DFT results

[DFT-r2SCAN] Ni2Pd5 [C2/c]: mean Bader charge (Ni) = 0.39 e, mean Bader charge (Pd) = -0.15 e
[DFT-r2SCAN] Mg3Rh2Ga3 [Cmcm]: formation energy = -0.47 eV/atom